Calculated properties

crystal; space group; case; theory; remark; surface energy γ [J/m2]
(112̄0)-oriented MgSnCoF₆ surface; No. 149; t_film = 5.3 Å; HISS; doubtful: it includes the strain energy of another functional's geometry; 0.31
(100)-oriented Y₄CoAg surface; No. 15; t_film = 8.1 Å; r2SCAN; doubtful: it includes the strain energy of another functional's geometry; 1.09